Computed values

ωB97M-V//ωB97X-D3(BJ) gives the gas-phase dissociation MoOF4⁺ → MoF4⁺ + O (remark: not checked against measurements; unsure, as CCSD(T) disagrees) a dissociation energy (T = 0 K) of 1.88 eV.
ωB97M-V//ωB97X-D3(BJ) gives the gas-phase dissociation CF3CH2⁺ (rearranged) → CF3 + CH2⁺ (parent molecule: 2,2,2-trifluoroethyl radical) (remark: not checked against measurements) a dissociation energy (T = 0 K) of 6.05 eV.
ωB97M-V//ωB97X-D3(BJ) gives the gas-phase dissociation SeBr⁻ → Se + Br⁻ (remark: not checked against measurements) a dissociation energy (T = 0 K) of 1.42 eV.
ωB97M-V//ωB97X-D3(BJ) gives the gas-phase dissociation W(NtBu)2⁺ → W(NtBu) + NtBu⁺ (rearranged) (remark: not checked against measurements) a dissociation energy (T = 0 K) of 4.49 eV.
ωB97M-V//ωB97X-D3(BJ) gives the gas-phase dissociation Ga(NCO)3⁻ → Ga(NCO)2⁻ + NCO (remark: not checked against measurements) a dissociation energy (T = 0 K) of 3.07 eV.
ωB97M-V//ωB97X-D3(BJ) gives the gas-phase dissociation TiCl3(NH2)⁻ → TiCl2(NH2)⁻ + Cl (remark: not checked against measurements; unsure, as CCSD(T) disagrees) a dissociation energy (T = 0 K) of 4.93 eV.
ωB97M-V//ωB97X-D3(BJ) gives the F⁻ + RhOF dissociation channel of isolated RhOF$_2$⁻ (remark: not checked against measurements) a dissociation energy (T = 0 K) of 3.10 eV.
ωB97M-V//ωB97X-D3(BJ) gives the H⁻ + TiCl$_3$ dissociation channel of isolated TiHCl$_3$⁻ (remark: not checked against measurements) a dissociation energy (T = 0 K) of 3.96 eV.
ωB97M-V//ωB97X-D3(BJ) predicts that the gas-phase dissociation SeEtF⁺ → SeEt + F⁺ (remark: not checked against measurements) has a dissociation energy (T = 0 K) of 12.10 eV.
ωB97M-V//ωB97X-D3(BJ) gives the gas-phase dissociation SiCpMe⁺ → SiCp + CH3⁺ (remark: not checked against measurements) a dissociation energy (T = 0 K) of 5.63 eV.
ωB97M-V//ωB97X-D3(BJ) gives the gas-phase dissociation PH(iPr)⁺ (rearranged) → P(iPr) + H⁺ (remark: not checked against measurements) a dissociation energy (T = 0 K) of 9.07 eV.
ωB97M-V//ωB97X-D3(BJ) predicts that the gas-phase dissociation SiMe2(SH)⁻ → SiMe2⁻ + SH (remark: not checked against measurements) has a dissociation energy (T = 0 K) of 3.90 eV.
ωB97M-V//ωB97X-D3(BJ) gives SnH$_2$(OH)$_2$⁻(g) → SnH$_2$(OH)(g) + OH⁻(g) (remark: not checked against measurements) a dissociation energy (T = 0 K) of 2.41 eV.
ωB97M-V//ωB97X-D3(BJ) gives the H⁻ + InCl dissociation channel of isolated InHCl⁻ (remark: not checked against measurements) a dissociation energy (T = 0 K) of 2.24 eV.
ωB97M-V//ωB97X-D3(BJ) predicts that the breakup of the loosely bound anionic complex InCl$_3$(PH$_3$)⁻ into free Cl⁻ and neutral InCl$_2$(PH$_3$) in vacuum (remark: not checked against measurements) has a dissociation energy (T = 0 K) of 2.23 eV.
ωB97M-V//ωB97X-D3(BJ) predicts that the gas-phase dissociation TiCl3(O2CH)⁻ → TiCl3⁻ + O2CH (remark: not checked against measurements) has a dissociation energy (T = 0 K) of 4.71 eV.